Simulation summary

Crystal & Space group & System & Method & Remark & Result \\
\hline
Mg$_{3}$V$_{2}$O$_{8}$ (magnesium orthovanadate) & Cmce, no. 64 & W on the Mg site (site 1 of 2), on 1 of 6 sublattice sites & GGA-PBEsol & doubtful & ΔE$_{sub}$ 4.55 eV \\
zinc-blende magnesium selenide & F-43m, no. 216 & - & GGA-PBEsol & - & longitudinal wave speed c$_{L}$ in a polycrystal 4.557 km s⁻¹; transverse acoustic velocity v$_{T}$ in polycrystalline form 2.141 km s⁻¹; Θ$_{D}$ (elastic) 241.8 K \\
CsLi$_{2}$H$_{3}$O$_{3}$ & P2$_{1}$/m, no. 11 & P on the O site (site 2 of 3), x_P = 8.33% & DD-RSH-CAM & doubtful & computed largest energy gap near the Fermi level 3.864 eV \\
SrI$_{2}$ (strontium iodide) & Pbca, no. 61 & (010) surface plane, 15.2 Å thin film & HISS & - & E$_{vac}$ − E$_{CBM}$ 2.54 eV \\
(100)-oriented K$_{2}$HOBr surface & P2$_{1}$/m, no. 11 & 12.6 Å thin film & HISS+SOC & - & computed lowest direct band-gap energy E$_{dir}$ 5.397 eV \\
Y$_{9}$ZnGa$_{2}$ & Cmmm, no. 65 & - & AM05 & doubtful: it includes the strain energy of another functional's geometry & heat of formation -0.24 eV per atom \\
RhNi$_{5}$Cu$_{6}$ & P2/m, no. 10 & Fe on the Ni site (next to 8 Cu and 4 Ni), on 1 of 10 sublattice sites & MACE-MPA-0 (machine-learned potential) & - & ΔE$_{sub}$ 0.02 eV \\
Mg2HfGa5 & I4/mmm & (100) surface, 8.0 Å film & r²SCAN & - & computed energy band gap 0.00 eV \\
ordered MgSe$_{0.5}$Te$_{0.5}$ & P4/mmm, no. 123 & - & GGA-PBEsol & - & compression modulus 56 GPa \\
CeIrIn$_{5}$ & P4/mmm, no. 123 & Ga on the In site (12-fold site), on 1 of 20 sublattice sites & r²SCAN & doubtful: it includes the strain energy of another functional's geometry & ΔE$_{sub}$ 0.16 eV \\
(10-10)-oriented Mg$_{3}$Y$_{3}$AuCu$_{2}$ surface & P-62m, no. 189 & 6.4 Å thin film & HSE & - & DOS near E$_{F}$ (about ±0.2 eV) 0.779 states/eV per atom \\
MnRuP4 & P2/m & - & v2-sregTM & - & DOS near E$_{F}$ (about ±0.4 eV) 0.288 states/eV per atom; spin polarization P close to the Fermi level -83.39 %; largest on-site spin moment 1.097 Bohr magnetons \\
TiBiAl2O6 & R3 & neutral O vacancy (site 2 of 2), 40-atom cell, from the pure elements & MACE-MPA-0 (machine-learned potential) & - & formation energy 5.76 eV \\
Ga$_{3}$BP$_{4}$ & P-4m2, no. 115 & Hg on the Ga site (site 2 of 2), on 1 of 12 sublattice sites & r²SCAN & doubtful & net spin magnetic moment per cell 0.290 Bohr magnetons; largest on-site spin moment 0.037 Bohr magnetons \\
C16 Al$_{2}$Cu & - & Nb on the Cu site, x_Nb = 6.25% & vdW-DF2 & - & DOS near E$_{F}$ (about ±0.4 eV) 0.368 states/eV per atom \\
(100)-oriented HfZrTa$_{2}$Si$_{2}$ surface & I4mm, no. 107 & 3.8 Å thin film & GGA-PBEsol & - & E$_{surf}$ 2.60 J/m2 \\